Task: estimate the DFT-PBEsol result for MnRh (space group Pmma).
Answer: density 10.56 g/cm³, mean distance to the nearest neighbour 2.555 Å, lattice constant a 4.149 Å, lattice constant b 2.659 Å, lattice constant c 4.500 Å and mean distance from the Rh site to its 12 nearest neighbours 2.605 Å

Q: What does DFT (r2SCAN) give for spinel CdIn₂O₄ (biaxially strained by -2% in the (110) plane)?
A: The density is 7.064 g/cm³, the mean distance to the nearest neighbour is 2.168 Å, the shortest distance from O to its first shell of neighbours is 2.163 Å, the longest distance from O to its first shell of neighbours is 2.190 Å and the strain normal to the (110) plane is 2.083 %.
When unstrained CdIn2O4 (spinel, Fd-3m) is measured, the density is 6.92 g/cm³ (powder).

Q: What does hybrid DFT (HSE06) give for orthorhombic Ca₂SnSe₂S₂ (space group Pbam, orthorhombic)?
A: The density is 4.073 g/cm³, the mean distance to the nearest neighbour is 2.673 Å, the lattice constant a is 7.302 Å, the lattice constant b is 11.73 Å, the lattice constant c is 4.007 Å and the mean distance from S to its 5 nearest neighbours is 2.778 Å.

Task: estimate the DFT (r2SCAN) result for triclinic Ta₂As₃P (space group P1, triclinic).
Answer: density 9.784 g/cm³, mean distance to the nearest neighbour 2.540 Å, mean distance from P to its nearest neighbour 2.343 Å and mean distance from As to its nearest neighbour 2.576 Å

Q: What does DFT (r2SCAN) give for orthorhombic NbVMo₂ (space group Imm2, orthorhombic)?
A: The density is 8.954 g/cm³, the mean distance to the nearest neighbour is 2.702 Å, the lattice constant a is 3.148 Å, the lattice constant b is 4.413 Å, the lattice constant c is 8.963 Å and the mean distance from the V site to its 8 nearest neighbours is 2.730 Å.

Task: estimate the DFT (r2SCAN) result for cubic CrMn₂Si (space group Fm3̄m, cubic).
Answer: density 7.390 g/cm³, mean distance to the nearest neighbour 2.402 Å, lattice constant a 5.548 Å and mean distance from the Cr site to its 8 nearest neighbours 2.402 Å

Q: What does DFT (r2SCAN) give for cubic ZrTaAl₄ (space group F4̄3m, cubic)?
A: The density is 6.374 g/cm³, the mean distance to the nearest neighbour is 2.745 Å, the lattice constant a is 7.344 Å and the mean distance from the Zr site to its 16 nearest neighbours is 3.079 Å.

Q: What does DFT (r2SCAN) give for hexagonal Hf₄InAl (space group P6̄m2, hexagonal)?
A: The density is 11.45 g/cm³, the mean distance to the nearest neighbour is 2.853 Å, the lattice constant a is 4.907 Å, the lattice constant c is 5.949 Å and the mean distance from the Hf site to its first shell of neighbours is 3.120 Å.

Q: What does DFT (r2SCAN) give for tetragonal Mg₄Ga₄P₃N (space group I4mm, tetragonal)?
A: The density is 3.762 g/cm³, the mean distance to the nearest neighbour is 2.268 Å, the lattice constant a is 5.067 Å, the lattice constant c is 16.61 Å, the mean distance from N to its nearest neighbour is 1.859 Å and the mean distance from P to its nearest neighbour is 2.298 Å.

Task: estimate the DFT-PBEsol result for orthorhombic Co₅Pt (space group Cmmm, orthorhombic).
Answer: density 12.00 g/cm³, mean distance to the nearest neighbour 2.462 Å, lattice constant a 3.575 Å, lattice constant b 10.60 Å, lattice constant c 3.577 Å and mean distance from the Co site to its first shell of neighbours 2.610 Å

Q: What does DFT (r2SCAN) give for triclinic Zn₆S₂Te₃Se (space group P1, triclinic)?
A: The density is 5.227 g/cm³, the mean distance to the nearest neighbour is 2.429 Å, the lattice constant a is 7.087 Å, the lattice constant b is 7.098 Å, the lattice constant c is 7.098 Å and the mean distance from Se to its 4 nearest neighbours is 2.482 Å.

Q: What does DFT (r2SCAN) give for In4BiP3 (space group P-43m)?
A: The density is 5.528 g/cm³, the mean distance to the nearest neighbour is 2.626 Å, the lattice constant a is 6.115 Å, the mean distance from P to its 4 nearest neighbours is 2.600 Å and the mean distance from Bi to its 4 nearest neighbours is 2.802 Å.

Task: estimate the hybrid DFT (HSE06) result for monoclinic Al₈C₂S₇O (space group Cm, monoclinic).
Answer: density 2.380 g/cm³, mean distance to the nearest neighbour 2.057 Å, lattice constant a 9.978 Å, lattice constant b 6.676 Å, lattice constant c 10.09 Å and β of the conventional cell 94.45 °

Task: estimate the DFT (r2SCAN) result for stannite Ag₂ZnSnS₄.
Answer: density 4.783 g/cm³, mean distance to the nearest neighbour 2.411 Å, lattice constant a 5.482 Å, lattice constant c 12.20 Å and mean distance from Ag to its 4 nearest neighbours 2.548 Å
As measured, Ag2ZnSnS4 (I-42m) has a = 5.786, c = 10.829 Å (pirquitasite, stannite type). As measured, Ag2ZnSnS4 (pirquitasite, I-4) has a density of 4.822 g/cm³ (X-ray density, natural mineral).

Q: What does DFT (r2SCAN) give for monoclinic CsCdHgGaSe₄ (space group C2, monoclinic)?
A: The density is 5.394 g/cm³, the mean distance to the nearest neighbour is 2.584 Å, the lattice constant a is 10.51 Å, the lattice constant b is 9.197 Å, the lattice constant c is 6.765 Å and the β of the conventional cell is 128.5 °.

Q: What does DFT-PBEsol give for tetragonal PrRhSi (space group P4/nmm, tetragonal)?
A: The density is 7.906 g/cm³, the mean distance to the nearest neighbour is 2.627 Å, the lattice constant a is 4.037 Å, the lattice constant c is 7.006 Å and the mean distance from the Rh site to its 4 nearest neighbours is 2.426 Å.